Simulation summary

Ge (germanium), Cr_Ge defect, at the measured lattice, charge -1, spin 3/2, about C3v symmetry, nucleus: Cr with 4 Ge at 2.45 to 2.46 Å, part of the defect and with the most spin by PBEsol on HSE06 geometries (remark: transition-metal guests' couplings missed their lab check; may be spin-contaminated; sensitive to the k-mesh; the orbital term is left out, and may be large) → isotropic ⁵³Cr hyperfine coupling a 9.21 MHz, axial ⁵³Cr hyperfine coupling b (A∥ = a + 2b) -2.34 MHz
hexagonal La2O3 (P-3m1), Cr on La's site, charge -2, spin 5/2, about C1 symmetry, nucleus: Cr with 2 O at 2.03 Å, part of the defect and with the most spin by PBEsol on HSE06 geometries (remark: transition-metal guests' couplings missed their lab check; this charge is never the stable one; the ground state is unsure; the orbital term is left out, and may be large) → isotropic ⁵³Cr hyperfine coupling a -20.0 MHz, axial ⁵³Cr hyperfine coupling b (A∥ = a + 2b) -0.76 MHz